First-principles data

compound & functional & remark & per-path rate constant for adatom exchange with a surface atom at 25 °C [s⁻¹] & per-path rate constant for adatom exchange with a surface atom at 100 °C [s⁻¹] & per-path rate constant for adatom exchange with a surface atom at 250 °C [s⁻¹] & per-path rate constant for adatom exchange with a surface atom at 400 °C [s⁻¹] \\
\hline
individual Cu ad-atom on Cu(100) whose topmost layer has one in four atoms replaced by Cr & transition-state theory on PBEsol & not checked against measurements; the added element's arrangement is assumed; the prefactor is assumed, and may be tenfold off & 0.012 & 9.8 & 21000 & 1.5e+06 \\